Task: estimate the r²SCAN+rVV10 result for an unsupported 6-cation-layer HfO2 (100) slab cleaved from the centrosymmetric orthorhombic Pbcn phase (indexing cell 4.9 × 5.7 × 5.2 Å, biaxial strain: +1.5%, adsorbates: none) (remark: the same calculation in HSE06 missed its lab check; the k-mesh can miss a band edge).
Answer: bulk-referenced ionization potential (average of the two surfaces) 8.12 eV

Q: What does one-shot HSE06 on r²SCAN+rVV10 orbitals and geometries give for a polar o-phase (Pca21) ZrO2 (110) film with 8 layers of metal ions and vacuum on both sides (P ∥ c, 1 HF(ads) per face, 37 Å² cell) (remark: not checked against measurements; sensitive to the arrangement of H; the k-mesh can miss a band edge)?
A: The E_vac − E_VBM averaged over both surfaces is 8.21 eV, the depth of the conduction band minimum below the vacuum level, averaged over both faces is 2.62 eV and the theoretical VBM–CBM gap (counting any surface states) is 5.60 eV.